According to RPBE + harmonic transition-state theory on rescaled r²SCAN geometries and vibrations, migration of the chlorine interstitial in Ti<sub>2</sub>N (P4<sub>2</sub>/mnm, No. 136) (Cl on the N site with that atom kicked out in the ground state, along the fastest diffusion direction, [001], HCl and H<sub>2</sub> at 1 bar each, assuming a dilute solution and no compound formation) (remark: not checked against measurements; the lowest interstitial has a host atom off its site, which may take a high barrier to reach; in the undisturbed crystal it would dissolve less, bind to vacancies more strongly and perhaps move faster; one saddle of the network is mostly a move of host atoms, with an assumed prefactor; reaching this path from the most stable site may cost more) has a log10 P (permeability in atoms/m/s, T = 100 °C) of -27.9, a log10 P (permeability in atoms/m/s, T = 400 °C) of -8.1 and a log10 P (permeability in atoms/m/s, T = 800 °C) of 1.2.
At the PBEsol + harmonic transition-state theory on rescaled r²SCAN geometries and vibrations level, F migration by the interstitial mechanism in TaB2 (P6/mmm) (in the fastest direction, within the (001) plane, under 1 bar each of HF and H2, as if the solution stayed dilute and no compound formed) (remark: not checked against measurements; the real crystal is probably full of vacancies, unlike this ideal one) shows a log10 P (permeability in atoms/m/s, T = 100 °C) of -73.1, a log10 P (permeability in atoms/m/s, T = 400 °C) of -32.8 and a log10 P (permeability in atoms/m/s, T = 800 °C) of -14.1.
At the RPBE + harmonic transition-state theory on rescaled r²SCAN geometries and vibrations level, migration of the chlorine interstitial in Ta<sub>2</sub>C (P-3m1, No. 164) (ground state Cl_C with the C atom pushed out, fast direction lying in (001), p(Cl<sub>2</sub>) = 1 bar, infinite dilution, compound formation suppressed) (remark: not checked against measurements; the lowest interstitial has a host atom off its site, which may take a high barrier to reach; in the undisturbed crystal it would dissolve less, bind to vacancies more strongly and perhaps move faster; one saddle of the network is mostly a move of host atoms, with an assumed prefactor; one hop wasn't confirmed by a DFT saddle, so a barrier may be higher; reaching this path from the most stable site may cost more) shows a log10 P (permeability in atoms/m/s, T = 100 °C) of -78.3, a log10 P (permeability in atoms/m/s, T = 400 °C) of -35.8 and a log10 P (permeability in atoms/m/s, T = 800 °C) of -16.1.
At the RPBE + harmonic transition-state theory on rescaled r²SCAN geometries and vibrations level, Ar migration by the interstitial mechanism in TiSi2 (Cmcm) (on the way Ar takes a site of Si and pushes that atom out, in the fastest direction, along [001], under 1 bar of Ar, as if the solution stayed dilute and no compound formed) (remark: not checked against measurements; the lowest interstitial has a host atom off its site, which may take a high barrier to reach; the small cell strains the interstitial, raising its energy; the small cell strains the saddle, raising its energy; the barrier within one plane is at rougher settings; one saddle of the network is mostly a move of host atoms, with an assumed prefactor; one hop wasn't confirmed by a DFT saddle, so a barrier may be higher; a lower path may have been missed; reaching this path from the most stable site may cost more) shows a log10 P (permeability in atoms/m/s, T = 100 °C) of -140.8, a log10 P (permeability in atoms/m/s, T = 400 °C) of -71.4 and a log10 P (permeability in atoms/m/s, T = 800 °C) of -39.2.
At the RPBE + harmonic transition-state theory on rescaled r²SCAN geometries and vibrations level, migration of the helium interstitial in ScAl (Pm-3m, No. 221) (p(He) = 1 bar, dilute-solution approximation, compound formation neglected) (remark: not checked against measurements) shows a log10 P (permeability in atoms/m/s, T = 100 °C) of -28.1, a log10 P (permeability in atoms/m/s, T = 400 °C) of -8.2 and a log10 P (permeability in atoms/m/s, T = 800 °C) of 1.1.
At the PBEsol + harmonic transition-state theory on rescaled r²SCAN geometries and vibrations level, migration of the oxygen interstitial in ZrSi<sub>2</sub> (Cmcm, No. 63) (parallel to [100] (fastest direction), O<sub>2</sub> pressure of 1 bar, dilute-solution approximation, ignoring compound precipitation) (remark: not checked against measurements; an unconverged hop may be higher; beyond the dilute limit, so only a formal value) shows a log10 P (permeability in atoms/m/s, T = 100 °C) of 24.4, a log10 P (permeability in atoms/m/s, T = 400 °C) of 21.5 and a log10 P (permeability in atoms/m/s, T = 800 °C) of 20.1.
According to RPBE + harmonic transition-state theory on rescaled r²SCAN geometries and vibrations, migration of the boron interstitial in CoSi<sub>2</sub> (Fm-3m, No. 225) (B_Co at rest (Co ejected), p(B<sub>2</sub>H<sub>6</sub>) = p(H<sub>2</sub>) = 1 bar, infinite dilution, compound formation suppressed) (remark: not checked against measurements; the lowest interstitial has a host atom off its site, which may take a high barrier to reach; in the undisturbed crystal it would dissolve less, bind to vacancies much more strongly and perhaps move faster; reaching this path from the most stable site may cost more; beyond the dilute limit, so only a formal value) has a log10 P (permeability in atoms/m/s, T = 400 °C) of 7.0 and a log10 P (permeability in atoms/m/s, T = 800 °C) of 15.1.
At the PBEsol + harmonic transition-state theory on rescaled r²SCAN geometries and vibrations level, migration of the bromine interstitial in Ni<sub>3</sub>Si (Pm-3m, No. 221) (Br_Si at rest (Si ejected), p(HBr) = p(H<sub>2</sub>) = 1 bar, infinite dilution, compound formation suppressed) (remark: not checked against measurements; the small cell strains the interstitial, raising its energy; the small cell strains the saddle, raising its energy; one saddle of the network is mostly a move of host atoms, with an assumed prefactor; reaching this path from the most stable site may cost more) shows a log10 P (permeability in atoms/m/s, T = 100 °C) of -97.9, a log10 P (permeability in atoms/m/s, T = 400 °C) of -46.7 and a log10 P (permeability in atoms/m/s, T = 800 °C) of -22.9.
According to RPBE + harmonic transition-state theory on rescaled r²SCAN geometries and vibrations, Ar migration by the interstitial mechanism in Ti2AlC (P63/mmc) (on the way Ar takes a site of Al and pushes that atom out, in the fastest direction, within the (001) plane, under 1 bar of Ar, as if the solution stayed dilute and no compound formed) (remark: not checked against measurements; one hop wasn't confirmed by a DFT saddle, so a barrier may be higher; a lower path may have been missed) has a log10 P (permeability in atoms/m/s, T = 100 °C) of -74.0, a log10 P (permeability in atoms/m/s, T = 400 °C) of -34.2 and a log10 P (permeability in atoms/m/s, T = 800 °C) of -15.6.
According to r²SCAN+rVV10 + harmonic transition-state theory on rescaled r²SCAN geometries and vibrations, P migration by the interstitial mechanism in CoSi (P213) (at rest P takes a site of Si and pushes that atom out, under 1 bar each of PH3 and H2, as if the solution stayed dilute and no compound formed) (remark: not checked against measurements; one hop wasn't confirmed by a DFT saddle, so a barrier may be higher; reaching this path from the most stable site may cost more) has a log10 P (permeability in atoms/m/s, T = 100 °C) of -66.2, a log10 P (permeability in atoms/m/s, T = 400 °C) of -26.6 and a log10 P (permeability in atoms/m/s, T = 800 °C) of -8.1.